First-principles data

| formula | case | method | remark | result |
|---|---|---|---|---|
| amorphous In₂O₃ with one added Ga atom | charge +3, mean over cells | HSE06 on r²SCAN geometries | not checked against measurements; a learned potential made the glass | barrier to migrate 10 Å from its lowest site 2.42 eV |
| V_O defect in the interface region of a-SiO₂ on a-InGaZnO₄ | 2.2 Å into the amorphous InGaZnO4 from interface 1 | TASK | one site in one model; the glass itself may hold the carrier; a lower structure may be missing; the same calculation in HSE06 missed its lab check | transition level above valence band of amorphous InGaZnO4 (+2/0) 1.69 eV |